First-principles data

YAgS2 (yttrium silver sulfide) in #164 by PBEsol -> formation energy -1.34 eV/atom
B3Al2P4As in #160 by r2SCAN -> lowest optical phonon at the zone centre (negative if imaginary) 67.64 cm⁻¹, mean lattice thermal conductivity at 300 K 35.32 W/(m K), lattice thermal conductivity across the c axis at 300 K 46.38 W/(m K), mean lattice thermal conductivity at 300 K with a single isotope of each element 36.13 W/(m K)
ZnSc2ZrN4 in I-4 by SevenNet-0+D3(BJ) (machine-learned potential) (remark: without LO-TO splitting) -> highest zone-center phonon 676 cm-1
ScSb in P63/mmc, at 1 GPa by HSEsol -> computed band gap 0.00 eV
IrRhZn4Si2 (iridium rhodium zinc silicide) in #187 by LDA -> formation energy -0.41 eV/atom
ε-SnAg3 in #59, uniaxial [010] strain of -0.75% by r2SCAN -> lowest optical phonon at the zone centre (negative if imaginary) 60.76 cm⁻¹
MnAu2GeS4 in #82, in the Ag2MnGeS4 lattice by HISS -> magnetic moment 0.00 μB/atom
scandium monogermanide (ScGe) in #63, -0.8% biaxial strain parallel to (001) by HSE06 -> lowest optical phonon at the zone centre (negative if imaginary) 118.5 cm⁻¹
NbTiGe (niobium titanium germanide) in #189 by HSE06 (remark: doubtful: the average over energy may be far from the value at the Fermi level itself, and can even change the other way) -> density of states within about 0.2 eV of the Fermi level 0.423 states/eV per atom
InKC2O6 in #148, +0.8% biaxial strain parallel to (0001) by HSE06 -> computed smallest direct gap 5.905 eV, energy relative to the unstrained cell 0.647 meV/atom, mean in-plane stress, positive in tension 0.977 GPa
Sc4Ba4AsP3 in #107 by PBEsol -> density of states within about 0.4 eV of the Fermi level 1.050 states/eV per atom, shear modulus (Hill average) 13.44 GPa, Young's modulus (Hill average) 34.29 GPa, highest zone-centre vibration of the computed cell 315.2 cm⁻¹, energy of mixing from BaScAs and BaScP in the P4/nmm structure 1.405 meV/atom, Poisson's ratio (Hill average) 0.276
Ta-Nb-Mo compound TaNbMo in #74 by PBEsol (remark: without LO-TO splitting) -> highest zone-center phonon 374 cm-1